Simulation summary

transition-state theory on RPBE with PBEsol's prefactor run on Al/V(110), single adatom at a close-packed step (remark: the same calculation in r2SCAN+rVV10 missed its lab check on barriers; the program warned about an electronic state; only a scale, as the barrier is under 3 kT) finished: rate per path of hopping on the terrace (250 °C) = 1.9e+11 s⁻¹, rate per path of hopping on the terrace (400 °C) = 3.3e+11 s⁻¹